First-principles data

orthorhombic Sn<sub>4</sub>PbS<sub>2</sub>Se<sub>3</sub> (Imm2) by revTPSS → calculated band-gap energy 0.00 eV
tetragonal TaMo<sub>3</sub> (P4/mmm) by PBEsol → single-crystal elastic constant C13 164.3 GPa, single-crystal elastic constant C33 459.4 GPa, single-crystal elastic constant C44 99.91 GPa, Poisson's ratio (Hill) 0.308, longitudinal wave speed c<sub>L</sub> in a polycrystal 5.845 km s⁻¹, speed of sound (shear waves, polycrystal) 3.080 km s⁻¹
Hf3S4Se2 (P31m) by rev-vdW-DF2 → electron effective mass m* 0.55 m_e
monoclinic CaMg<sub>3</sub>Se<sub>4</sub> (Cm) by r2SCAN → unit cell dimension a 15.77 Å, unit-cell parameter b 4.326 Å, c lattice constant 7.569 Å, ρ 3.136 g/cm³, average nearest-neighbor distance ⟨d<sub>NN</sub>⟩ 2.599 Å, interaxial angle β in the conventional cell 118.4 degrees
ZrPd2O6 (P-31m) by mBJ → electron effective mass m* 0.88 m_e
monoclinic Ba<sub>2</sub>Ga<sub>4</sub>TeSe<sub>7</sub> (Pm) by PET-OMat-S (machine-learned potential) → volume 31.2 A^3/atom
tetragonal Ir<sub>3</sub>Ga<sub>2</sub>Al (P4/mmm) by r²SCAN-L → ΔE<sub>f</sub> -0.59 eV atom⁻¹
trigonal LiSrCuF<sub>6</sub> (P312) by TM → maximum spin magnetic moment on a single atom 1.142 μB
trigonal In<sub>6</sub>N<sub>2</sub>P<sub>3</sub>As (P3m1) by r2SCAN (remark: without LO-TO splitting) → highest optical phonon frequency at Γ 528 cm⁻¹
orthorhombic FrAuS (Cmcm) by r²SCAN+rVV10 → ΔE<sub>f</sub> -0.85 eV atom⁻¹
CsHI2 (I4/mcm) by LDA → directionally averaged hole effective mass (harmonic mean) 0.878 m_e
Hf5BN4 (I4/m), at 1.5 GPa by PET-OMAD-S (machine-learned potential) → volume 11.7 A^3/atom
orthorhombic Al<sub>3</sub>BP<sub>3</sub>As (Pmm2) by MS2 → calculated band-gap energy 1.10 eV
monoclinic MgSe<sub>2</sub> (C2/m) by HSE03 → calculated band-gap energy 0.30 eV
AgHfSb (P4/nmm) by r2SCAN → softest optical mode frequency at q = 0 (negative if unstable) 57.65 cm⁻¹
monoclinic Mg<sub>2</sub>Ge<sub>3</sub>O<sub>8</sub> (C2/m) by r2SCAN → ΔE<sub>f</sub> -2.19 eV atom⁻¹